Simulation summary

- Ba4NiGa3 in Pmm2: r2SCAN reflection dip wavelength λ_dip 740 nm, reflectivity at the dip 44 %
- BaLa2YRu in P4/mmm: r2SCAN reflection dip wavelength λ_dip 670 nm, reflectivity at the dip 48 %
- Sr3Pt4As4 in Immm: r2SCAN reflection dip wavelength λ_dip 430 nm, reflectivity at the dip 32 %
- Ru4AgGa5 in P4/mmm: r2SCAN reflection dip wavelength λ_dip 440 nm, reflectivity at the dip 38 %
- Zr5Ga in P4/mmm: r2SCAN reflection dip wavelength λ_dip 460 nm, reflectivity at the dip 49 %
- Ba4AgAuI2 in P2/m: r2SCAN+rVV10 reflection dip wavelength λ_dip 480 nm, reflectivity at the dip 13 %
- Ni2NbSb in P6_3/mmc: r2SCAN reflection dip wavelength λ_dip 510 nm, reflectivity at the dip 51 %
- ScHfN2 in P6_3/mmc: r2SCAN reflection dip wavelength λ_dip 420 nm, reflectivity at the dip 16 %
- LiMgAuSn in F-43m: r2SCAN reflection dip wavelength λ_dip 740 nm, reflectivity at the dip 51 %
- Y3AuSe2 in Immm: r2SCAN+rVV10 reflection dip wavelength λ_dip 410 nm, reflectivity at the dip 24 %
- Y5Pd2Sn in I4/mcm: r2SCAN reflection dip wavelength λ_dip 400 nm, reflectivity at the dip 35 %
- Hf6NiIr5 in Immm: r2SCAN reflection dip wavelength λ_dip 460 nm, reflectivity at the dip 39 %
- NaIrAs in P4/nmm: r2SCAN reflection dip wavelength λ_dip 690 nm, reflectivity at the dip 28 %
- Ca2Os3B5 in C2: r2SCAN reflection dip wavelength λ_dip 700 nm, reflectivity at the dip 35 %
- SrPd4Al6 in P-6m2: r2SCAN reflection dip wavelength λ_dip 410 nm, reflectivity at the dip 39 %
- Sr6Mg5In in Cmmm: r2SCAN reflection dip wavelength λ_dip 700 nm, reflectivity at the dip 55 %
- Rh2CoAl in P4/mmm: r2SCAN reflection dip wavelength λ_dip 530 nm, reflectivity at the dip 54 %
- Sc3AuN in Pm-3m: r2SCAN reflection dip wavelength λ_dip 410 nm, reflectivity at the dip 25 %
- Ba4Bi5As2 in P2/m: r2SCAN+rVV10 reflection dip wavelength λ_dip 390 nm, reflectivity at the dip 38 %
- Y2Pd2Sn in P4/mbm: r2SCAN reflection dip wavelength λ_dip 540 nm, reflectivity at the dip 47 %
- Ba2PdZn6Ga in R-3m: r2SCAN reflection dip wavelength λ_dip 580 nm, reflectivity at the dip 54 %
- Ca2RhZn3Ge4 in P-4m2: r2SCAN reflection dip wavelength λ_dip 510 nm, reflectivity at the dip 48 %
- La2ZnAl7 in P4mm: r2SCAN reflection dip wavelength λ_dip 490 nm, reflectivity at the dip 58 %
- HfPdAg in Cmcm: r2SCAN reflection dip wavelength λ_dip 740 nm, reflectivity at the dip 39 %